DFT results

According to rev-vdW-DF2, an antiparallel bilayer of MoSi2N4 in AbBcBbA CbBaBbC stacking (sites lettered from the bottom, anions in capitals) (remark: not checked against measurements; sensitive to the choice of valence shells) has an energy relative to AbBcBbA BaAcAaB stacking of 37.97 meV per unit cell and a vdW gap d_vdW (atomic plane to atomic plane) of 3.119 Å.